Simulation summary

cubic Y2O3 in Ia-3, F on O's site next to a vacancy of Y, in its lowest form at each charge by DD-r2SCAN (remark: not checked against measurements) => V_rel (q = -2, EF = VBM) 10.5 Å3, relaxation volume in charge state -2 with the Fermi level at the conduction band minimum 1.2 Å3, biaxial strain coefficient of the defect formation energy ((001) plane, tensile positive), lowest value over all orientations, charge state -2, Fermi energy at the valence-band edge -119 meV/%, max. slope of formation energy vs. (001) biaxial tensile strain across orientational variants of the defect, q = -2, EF = VBM -87 meV/%, strain sensitivity of the defect formation energy under [110] uniaxial tensile stress, signed minimum over orientations (q = -2, Fermi level at VBM) -86 meV/%, max. dE_f/dε over orientations (uniaxial stress ∥ [110], tensile ε > 0, q = -2, EF = E_VBM) 11 meV/%